Calculated properties

formula, system, method, remark, Si-F distance at the transition state (a bond that the reaction forms) [Å], F-H distance at the transition state (a bond that the reaction forms) [Å], O-H distance at the transition state (a bond that the reaction forms) [Å], "transition-state F-H bond length, shorter of the two bonds broken [angstrom]", "F···H distance in the TS, longer of the two bonds that break [angstrom]", silicon–oxygen separation in the transition state for the bond that breaks [angstrom]
"slab of Si0.5Ge0.5(100) with OH and H bonded to the Si and Ge atoms of each dimer, respectively, on alternating sides of the row", "etch step (*GeH)(*Si)2Si(OH) + HF(g) + HF(g) → (*GeH)(*Si)2SiF + HF(g) + H2O(g) (HF replacing OH, with a second HF as the proton's relay), at the Si that starts bonded to O at 1.66, Si at 2.35, Si at 2.36 and Ge at 2.47 Å, whose 1.66 Å bond breaks, 1.22 nm² cell", r²SCAN+rVV10, one random arrangement of the alloy, 2.16, 1.12, 1.04, 1.16, 1.47, 1.86